DFT results

When the CaCo2P2 (103) surface (space group #139) (nonmagnetic calculation) is calculated with r2SCAN+rVV10, the surface energy is 1.28 J/m2.
When the TlAg15Ga16Se24S8 (110) surface (space group #1) is calculated with DFT-r2SCAN, the surface energy is 0.37 J/m2.
When the (011) surface of TiAg3 (space group Pmmn) is calculated with DFT-r2SCAN, the surface energy is 1.27 J/m2.
We ran DFT-r2SCAN on the SrAg2Sn2 (104) surface (space group #139) and found that its surface energy is 0.70 J/m2.
We ran DFT-r2SCAN on the ThAl4C4 (0001) surface (space group #164) and found that its surface energy is 1.30 J/m2.
When the (001) surface of HfCuGe2 (space group P4/nmm) is calculated with DFT-r2SCAN, the surface energy is 1.78 J/m2.
When the Hf3TaN4 (100) surface (space group #221) is calculated with DFT-r2SCAN, the surface energy is 1.62 J/m2.
When the Ag2BeSnTe4 (110) surface (space group #82) is calculated with r2SCAN+rVV10, the surface energy is 0.56 J/m2.
When the Fe3Pt4Al (010) surface (space group #47) is calculated with DFT-r2SCAN, the surface energy is 2.15 J/m2.
When the PbLa5Te4 (130) surface (space group #87) is calculated with r2SCAN+rVV10, the surface energy is 0.63 J/m2.
When the Sb2AsTe (10-11) surface (space group #166) is calculated with r2SCAN+rVV10 (remark: perhaps lowered by a distortion), the surface energy is 0.27 J/m2.
We ran DFT-PBEsol on the (101) surface of W3Cr5 (space group Amm2) (no spin) and found that its surface energy is 3.60 J/m2.
We ran DFT-r2SCAN on the (110) surface of LiSi (space group I41/a) and found that its surface energy is 0.80 J/m2.
When the MgCoAl4 (011) surface (space group #63) is calculated with DFT-r2SCAN, the surface energy is 1.36 J/m2.
We ran r2SCAN+rVV10 on the K2Se2O7 (001) surface (space group #15) and found that its surface energy is 0.34 J/m2.
When the (021) surface of Ag2PbSe3 (space group Cc) is calculated with r2SCAN+rVV10, the surface energy is 0.37 J/m2.
When the ScNi4Zn (100) surface (space group #216) (nonmagnetic calculation) is calculated with DFT-r2SCAN, the surface energy is 2.15 J/m2.
When the (001) surface of YOs2SiC (space group Cmcm) is calculated with r2SCAN+rVV10, the surface energy is 2.46 J/m2.
We ran r2SCAN+rVV10 on the AgRhTe4 (101) surface (space group #10) and found that its surface energy is 0.62 J/m2.
When the (11-20) surface of MoGaGe (space group P3212) is calculated with DFT-r2SCAN, the surface energy is 1.80 J/m2.
When the YNi4In6 (10-11) surface (space group #187) (nonmagnetic calculation) is calculated with DFT-r2SCAN, the surface energy is 1.07 J/m2.
When the chalcopyrite silver gallium selenide (110) surface is calculated with DFT-r2SCAN, the surface energy is 0.34 J/m2.
When the (01-15) surface of HfZr3C2 (space group R-3m) is calculated with DFT-r2SCAN, the surface energy is 2.32 J/m2.
When the LaHo2Si4 (001) surface (space group #71) is calculated with DFT-r2SCAN, the surface energy is 1.15 J/m2.
When the Mg3IrO6 (0001) surface (space group #146) is calculated with DFT-r2SCAN, the surface energy is 1.09 J/m2.
We ran DFT-r2SCAN on the HfTi3Sb2 (001) surface (space group #107) and found that its surface energy is 1.18 J/m2.
We ran DFT-r2SCAN on the SrCaInN (001) surface (space group #63) and found that its surface energy is 0.59 J/m2.
We ran DFT-r2SCAN on the Pd3Ag4 (0001) surface (space group #166) and found that its surface energy is 0.97 J/m2.
When the AlTeBr (010) surface (space group #58) is calculated with r2SCAN+rVV10, the surface energy is 0.11 J/m2.
When the Pt6Si5 (001) surface (space group #11) is calculated with RPBE, the surface energy is 1.19 J/m2.
We ran DFT-r2SCAN on the Zr6CN2 (110) surface (space group #12) and found that its surface energy is 2.03 J/m2.
When the AlGe (001) surface (space group #2) is calculated with DFT-r2SCAN, the surface energy is 0.40 J/m2.